{"formula": "orthorhombic Cd3Hg3Zn2Se8", "sg": "Cmm2", "case": "(001) plane strained biaxially by +2.4%", "xc": "GGA-PBEsol", "length of lattice vector a [Å]": 8.669, "lattice parameter b [Å]": 8.670, "cell length c [Å]": 11.55, "density [g cm⁻³]": 6.508, "mean NN distance [Å]": 2.539, "distance from zinc to the closest atom in its first coordination shell [Å]": 2.470}